Task: estimate the r2SCAN result for orthorhombic PtSi2 in Pnnm, orthorhombic.
Answer: formation energy -0.41 eV per atom

Q: What does r2SCAN give for monoclinic MoTc6C in P21, monoclinic?
A: The formation energy is -0.04 eV per atom.